{"formula": "(001)-oriented fluorinated monoclinic HfO2 with 7.6 bridging F per nm², then modified by 5.7 exchanges per nm² of O for 2 F", "case": "recoil ejection of HfF from the surface, outward-normal kick to the whole HfF group, 2 Hf-O and 5 Hf-F bonds to the surface, Hf 1.61 Å below the highest atom, 1.06 nm² cell, 0 K", "xc": "r2SCAN molecular dynamics", "remark": "not checked against measurements", "estimated residual outward kinetic energy of HfF4 after escape, for a recoil energy of 7.906 eV [eV]": 0.79, "estimated residual outward kinetic energy of HfF4 after escape, for a recoil energy of 8.428 eV [eV]": 1.68, "estimated residual outward kinetic energy of HfF4 after escape, for a recoil energy of 10.88 eV [eV]": 4.69, "estimated residual outward kinetic energy of HfF4 after escape, for a recoil energy of 18.13 eV [eV]": 10.89, "estimated residual outward kinetic energy of HfF4 after escape, for a recoil energy of 30.21 eV [eV]": 20.39}
{"formula": "single W atom adsorbed on a free-standing 2H-WSe2 monolayer at +4% biaxial strain", "xc": "HSE06", "remark": "the adatom has sunk in, nearly as a split interstitial; the same atoms are lower as another defect; such values missed their lab check", "(+1/0) CTL above the VBM [eV]": 0.23, "(+1/0) CTL below the CBM [eV]": 1.26, "Fermi-level position of the +1/0 charge-state transition, with the vacuum level as zero [eV]": -5.36}
{"formula": "amorphous oxide of Ga and Zn in the atomic ratio 2:1", "case": "O atom (neighbours Ga at 1.83 Å (which has 4 O), Zn at 1.89 Å (4 O), Zn at 1.90 Å (4 O); 2.83 Å from the defect) at an O vacancy holding one H (charge +1; as H on metal; the missing O was bonded to 2 Ga and 1 Zn; nearest metals Ga at 1.7 Å, Zn at 3.0 Å, Ga at 3.0 Å, Ga at 3.2 Å and Ga at 3.5 Å)", "xc": "r2SCAN", "remark": "not checked against measurements; a learned potential made the glass; includes a lasting rearrangement of the glass; without the cell's charged background, about 0.2 eV higher per unit of positive charge; with the core hole its sign may differ", "ΔEB(O 1s, initial state) with respect to the pristine-film O average [eV]": -0.24, "ΔEB(O 1s, initial state) with respect to the same site in the defect-free cell [eV]": 0.73}
{"formula": "substitutional Al on the Ni site at the coincidence-site-lattice interface between Si-terminated NiSi2(111) and Ti-terminated TiN(111)", "case": "interfacial solute density of one atom per 0.88 nm², 7:12 surface cells in coincidence at 10.9°, TiN side strained by -2.8% and -2.8%", "xc": "RPBE", "remark": "not checked against measurements; an idealized interface, with no sites tried inside the TiN", "E_seg at the most stable segregation site, relative to a substitutional site in bulk NiSi2 (negative if bound) [eV]": -0.95}
{"formula": "V_In–2H complex near the interface of a-HfO2 on a-In2O3", "case": "0.8 Å from interface 1 on the amorphous In2O3 side", "xc": "HSE06", "remark": "one site in one model; includes a wider rearrangement of the stack; not checked against measurements", "binding energy of 2 H relative to free atoms (positive = bound), with the Fermi level at the valence band maximum of amorphous In2O3 [eV]": 10.73, "binding energy of 2 H relative to free atoms (positive = bound), with the Fermi level at midgap of amorphous In2O3 [eV]": 8.75}
{"formula": "gas-phase protolysis Rh(Me-amd)(CO)2 + PH3 → Rh(PH2)(CO)2 + HMe-amd", "case": "HMe-amd: N,N'-dimethylacetamidine, Me-amd: N,N'-dimethylacetamidinate", "xc": "PBE0-D3(BJ)//ωB97X-D3(BJ)", "remark": "the same calculation in ωB97M-V missed its lab check on activation energies; the saddle lies below the separated products", "enthalpy of activation at 298 K (singlet pathway, from separated reactants) [kJ/mol]": 16.1}
{"formula": "freestanding AlN thin film with (0001) orientation and 7 cation layers derived from the wurtzite structure (P63mc)", "case": "2 × 2, OH⁻ and H⁺ adsorbed on the positive and negative faces respectively, 3 of each per cell, 1 La for Al per 33 Å² cell in the middle layers", "xc": "one-shot HSE06 on r2SCAN+rVV10 orbitals and geometries", "remark": "not checked against measurements", "solution energy (taking up rock-salt LaN and giving off wurtzite AlN) [eV per La]": 3.742}
{"formula": "polar orthorhombic ZrO2 doped with 3.12% Mg (cation-site basis) with both compensating (1.56%) and uncompensated (3.12%) vacancies on the O sites", "case": "cell and ions relaxed to zero stress, single Zr31MgO61 SQS cell, single-domain state, 1 along the long axis, 3 along P measured from the fluorite phase", "xc": "PBEsol", "remark": "not checked against measurements; functionals disagree widely", "d33 [pm/V]": -3.3, "piezoelectric strain coefficient d33,f of a laterally clamped film, along c [pm/V]": -4.14}
{"formula": "HfN", "sg": "No. 225", "case": "freestanding (100) thin film (t = 0.23 nm), 1-atomic-layer slab, [011] transport direction, 300 K", "xc": "PBEsol + non-self-consistent spin-orbit coupling on rescaled r2SCAN geometries", "remark": "not checked against measurements; functionals differ widely on its moments", "width-normalized ballistic conductance [G₀/nm]": 4.20, "ballistic conductance per unit cross-sectional area [×10¹⁵ S/m²]": 1.45, "specific ballistic conductance (G/A) divided by its bulk value": 1.27, "conductivity ratio σ/σ_bulk assuming equal, constant relaxation times": 0.668}
{"formula": "a free-standing (100) film of 6 cation layers cut from non-polar orthorhombic (Pbcn) ZrO2", "case": "indexed on a 5.0 × 5.6 × 5.2 Å cell, with 1 HF taken up on each face per 29 Å² cell", "xc": "HSE06 on r2SCAN+rVV10 geometries", "remark": "not checked against measurements; the Pbcn crystal isn't quite a minimum; the bare film is only metastable", "ΔE_ads per HF vs. the bare slab (exothermic if negative) [eV]": -2.607}
{"formula": "S2W", "case": "struck S lattice atom, 2H, bonded to 3 W, 150-atom periodic cell, 0 K, lattice optimised with r2SCAN+rVV10, four-index PKA direction [-0.18 -0.82 1 0.12], 50° from the closest bond, path 0.8 Å from the W atom lying 3.9 Å ahead", "xc": "r2SCAN molecular dynamics", "remark": "not checked against measurements; an atom ends near the limit at which its site counts as vacant", "threshold displacement energy for Frenkel pair formation (not necessarily involving the struck atom) [eV]": 11.4}
{"formula": "free-standing (101) slab of tetragonal (P42/nmc) Hf0.5Zr0.5O2 with 5 cation layers", "case": "indexing cell: 3.6 × 3.6 × 5.2 Å, cation order: alternating Hf/Zr planes, H2O coverage: 2 per 45 Å² cell on each face", "xc": "one-shot HSE06 on r2SCAN+rVV10 orbitals and geometries", "remark": "not checked against measurements; it may have no barrier to the lower form; sensitive to the arrangement of H; only metastable; the k-mesh can miss a band edge", "electron affinity (EA) on the lower-vacuum-level side [eV]": 1.52}